GaAl3PAs3 (No. 160), under biaxial strain of +2% in the (0001) plane | GFN1-xTB (tight binding) | cell volume per atom 23 A^3/atom